Simulation summary

Zr2S3Se, ultrathin sheet by r2SCAN => ionization energy 7.01 eV